Calculated properties

Crystal & Space group & Theory & K$_{0}$ [GPa] \\
\hline
TiPtGe$_{2}$ & Pmn2$_{1}$ & PET-MAD-S 1.6 (machine-learned potential) & 122 \\
Al4AsP3 & Pm-3m & PET-OMat-S (machine-learned potential) & 88 \\
Th$_{4}$O$_{4}$Se$_{3}$S & I4mm & PBEsol & 134 \\
ordered Ta$_{0.25}$Nb$_{0.75}$N & C2 & PET-OMAD-S (machine-learned potential) & 300 \\
SnGeS$_{2}$Se$_{2}$ & Pm & PBE+D3(BJ) & 38 \\
ordered ThSe$_{0.5}$S$_{2.5}$ & Pm & rVV10 & 34 \\
cubic antiperovskite Ca$_{3}$PbO & - & WC & 59 \\
VBGe$_{2}$ & P3m1 & PET-MAD-S 1.6 (machine-learned potential) & 79 \\